Computed values

[r2SCAN meta-GGA] HfCo5 (space group P6/mmm): formation energy = -0.08 eV per atom
[DFT (PBE)] La₂NCl₃ (space group Ibam, No. 72): magnetization M = 0.00 μB/atom